At the HSE level, InAlO3 (P63/mmc) shows a formation enthalpy of -2.36 eV per atom.

According to r²SCAN, MnTh2N3 (Immm) has a G-modulus of 111 GPa and a Young's modulus (Y) of 281 GPa.